| Compound | Space group | Method | Result |
|---|---|---|---|
| Be2AlCrO5 | Cc | GGA-PBE | bulk modulus 190 GPa |
| PtBe2S3 | P42/mmc, tetragonal | r²SCAN | magnetic moment 0.0 μB per atom |
| PbCsAs | R3m, rhombohedral | r2SCAN+rVV10 | density 6.22 g/cm³; energy above competing phases 18 meV/atom; cohesive energy 2.79 eV/atom |
| LaCsTe2 | R-3m, rhombohedral | DD-r2SCANH with spin-orbit coupling | calculated band gap 2.5 eV |